Calculated properties

## single Ni adatom at a type-A step edge (square microfacet) of Os(0001)
transition-state theory on PBEsol with r2SCAN+rVV10's prefactor results
remark: the same calculation in r2SCAN+rVV10 missed its lab check on barriers
interlayer mass-transport rate per path, hopping mechanism, downward, at 25 °C: 1000 s⁻¹
interlayer mass-transport rate per path, hopping mechanism, downward, at 100 °C: 87000 s⁻¹
interlayer mass-transport rate per path, hopping mechanism, downward, at 250 °C: 1.4e+07 s⁻¹
interlayer mass-transport rate per path, hopping mechanism, downward, at 400 °C: 2.2e+08 s⁻¹

## amorphous Si3N4 with 4.3 F and 4.3 NH per nm², etch step (*N)SiF3 + CHF3(g) → *N(CHF2) + SiF4(g) (CHF3 breaking the last Si-N back bond; once the site has reacted with 2 HF), at the Si that starts bonded to F at 1.57, F at 1.58, F at 1.58 and N at 1.67 Å, whose 1.67 Å bond breaks, 1.16 nm² cell
transition-state theory on r2SCAN+rVV10 results
remark: this method missed its lab check on barriers; its edge-sharing tetrahedra may be unusually reactive; one patch of a glass that a learned potential made; one site of one small amorphous model; the surface is metastable, as it has a lower form
log10 of the reaction rate per free site in s⁻¹ from the gas phase at 1 Torr and 25 °C: -38.7
log10 of the reaction rate per free site in s⁻¹ from the gas phase at 1 Torr and 250 °C: -21.8
log10 of the reaction rate per free site in s⁻¹ from the gas phase at 1 Torr and 600 °C: -12.6
log₁₀ of the surface reaction rate constant k (s⁻¹) from the adsorbed state at 25 °C: -34.6
log₁₀ of the surface reaction rate constant k (s⁻¹) from the adsorbed state at 250 °C: -15.1
log₁₀ of the surface reaction rate constant k (s⁻¹) from the adsorbed state at 600 °C: -4.7

## SiCl$_4$* → SiCl$_3$* + Cl* on Ni/Si-terminated NiSi(111) with 1.7 preadsorbed CH$_2$CHCH$_2$ per nm², surface cell area 1.16 nm²
harmonic transition-state theory on optB88-vdW//rev-vdW-DF2 results
remark: the same calculation in rev-vdW-DF2 missed its lab check on clean surfaces' barriers; DFT didn't follow the whole path; may be too fast, as any rise to the separated fragments isn't counted
log10 k$_{fwd}$ (s⁻¹) at 200 °C: 7.6
log10 k$_{fwd}$ (s⁻¹) at 300 °C: 8.4
log10 k$_{fwd}$ (s⁻¹) at 400 °C: 9.0
log10 of the reactive sticking probability at 300 °C, assuming no blocking by the layer: -2.4

## hexagonal lanthanum sesquioxide (space group P$\bar{3}$m1, No. 164), vanadium at the La position, N↑ − N↓ equivalent to 2 μB at q = 0 and 3 μB at q = -1
HSE06 results
remark: one vibration describes it poorly; the host also self-traps holes; such values missed their lab check
0 K emission peak width (FWHM) for capture of a VBM hole by the -1 charge state: 0.41 eV

## orthorhombic molybdenum hemicarbide (Mo$_2$C) (space group Pbcn, No. 60), Mn at the Mo position
RPBE on r2SCAN geometries results
remark: not checked against measurements
solution energy of Mn relative to bulk Mn and bulk Mo: 0.41 eV

## amorphous Ga-Zn mixed oxide with a molar Ga-to-Zn ratio of 2:1, Ga atom (bonded to 4 O; 3.76 Å from the defect) at an O vacancy holding one H (charge -1; as H on metal; the missing O was bonded to 2 Ga and 1 Zn; nearest metals Ga at 1.4 Å, Zn at 1.8 Å, Ga at 2.2 Å, Ga at 3.1 Å and Ga at 3.2 Å)
r2SCAN results
remark: such values missed their lab check; a learned potential made the glass; metals trap two of the electrons
⁷¹Ga quadrupole coupling constant (C_Q): -24.2 MHz
EFG asymmetry parameter η: 0.78

## interstitial C near the interface of Al2O3 on 4H-SiC(0001), 4.4 Å into the amorphous Al2O3 from interface 2, the C face, (000-1), of 4H-SiC against Al2O3, bonded to 1 Al + 2 O at charge +2, bonded to 3 Al + 1 O at charge -2
HSE06 results
remark: one site in one model; a metastable level; includes a wider rearrangement of the stack; not converged with the cell's size; this method missed its lab check; includes rebonding
mass-weighted structural difference between the equilibrium geometries in charge states +1 and 0: 22.3 amu^½ Å

## amorphous In-Ga mixed oxide with a molar In-to-Ga ratio of 3:1, O atom (bonded to 3 In at 2.02 to 2.09 Å), undefected host, quenched structure no. 7
r2SCAN results
remark: such values missed their lab check; a learned potential made the glass
nuclear quadrupole coupling constant C_Q of ¹⁷O: 5.51 MHz
EFG asymmetry parameter η: 0.14

## wurtzite aluminium nitride, pair made of Ga at the Al position and a missing N atom, N↑ − N↓ equivalent to 1 μB at q = +2 and 0 μB at q = +1
HSE06 results
generalised configuration coordinate offset ΔQ between the +2 and +1 charge states: 3.06 amu^½ Å
ΔR$_{max}$ between charge states +2 and +1: 0.39 angstrom

## corundum (aluminum(III) oxide), pair made of C at the O position and Ge at the Al position, charge +1, spin 1, about C1 symmetry, nucleus: O with 4 Al at 1.86 to 2.00 Å, 2.65 Å from the atom with the most spin
PBEsol on HSE06 geometries results
isotropic hyperfine parameter a for ¹⁷O: -7.72 MHz
uniaxial hyperfine constant b of the oxygen-17 nucleus (A∥ = a + 2b): -5.52 MHz
quadrupolar coupling constant χ of oxygen-17: 1.78 MHz
integrated spin magnetization in the atom's Voronoi volume: 0.066 electrons

## amorphous In-Ga-Zn oxide (In:Ga:Zn = 2:3:1), Ga atom (bonded to 5 O at 1.83 to 2.22 Å), defect-free, quenched sample 3
r2SCAN results
remark: such values missed their lab check; a learned potential made the glass
⁷¹Ga quadrupole coupling constant (C_Q): -18.5 MHz
EFG asymmetry parameter η: 0.27

## Ge(001)-2x1:H, reaction GaCH3(g) + H* → GaH(CH3)* (insertion in a surface bond) at a surface Sn atom next to Ge, 2.56 nm² surface cell
r2SCAN+rVV10 results
interatomic distance of the newly created Ga-Sn bond in the reaction product: 2.61 angstrom
interatomic distance of the newly created Ga-H bond in the reaction product: 1.55 angstrom

## CH$_3$CH$_2$OH(ads) → CH$_2$CH$_2$OH(ads) + H(ads) on Mo(110) at a C$_6$H$_6$ precoverage of 1.7 nm⁻², surface cell area 1.75 nm²
harmonic transition-state theory on r2SCAN+rVV10//rev-vdW-DF2 results
remark: the same calculation in rev-vdW-DF2 missed its lab check on clean surfaces' barriers
log10 k$_{fwd}$ (s⁻¹) at 200 °C: 6.2
log10 k$_{fwd}$ (s⁻¹) at 300 °C: 7.2
log10 k$_{fwd}$ (s⁻¹) at 400 °C: 8.0
log10 of the reverse rate constant in s⁻¹ at 300 °C, per site at unit coverages: 1.6

## monoclinic hafnium(IV) oxide, pair made of Mg at the Hf position and N at the O position, charge 0, spin 1/2, on the O site with 3 Hf at a mean 2.08 Å, about C1 symmetry, nucleus: O with 3 Hf at 2.14 to 2.18 Å and 1 Mg at 2.29 Å, 2.67 Å from the atom with the most spin
DD-PBE0 on HSE06 geometries results
isotropic hyperfine parameter a for ¹⁷O: -7.15 MHz
uniaxial hyperfine constant b of the oxygen-17 nucleus (A∥ = a + 2b): -3.37 MHz
integrated spin magnetization in the atom's Voronoi volume: 0.019 electrons

## a-InGaZnO$_4$ at a low density of 5.53 g/cm³, interstitial H (charge 0; as H on metal; nearest metals Zn at 1.8 Å, Zn at 1.8 Å, Zn at 3.4 Å, Zn at 3.4 Å and Ga at 3.5 Å)
HSE06 results
remark: not checked against measurements; a learned potential made the glass
energy relative to the average of the two neighboring charge states, positive if this configuration is never stable, with only the hydride counted at -1: 2.04 eV

## excess hydrogen atom in a-Ru$_{72}$B$_{28}$, ZPE-uncorrected, 1.69, 1.70 and 1.78 Å from nearby ruthenium atoms, at the highest TS of one cell's lowest-barrier percolating path
r2SCAN results
remark: this method missed its lab check on diffusion barriers; for H in metallic glasses such barriers are mostly above the measured ones; a learned potential made the glass
activation energy Q$_p$ for permeation from gaseous H$_2$ on a per-atom basis: 0.73 eV
activation energy for diffusion: 0.82 eV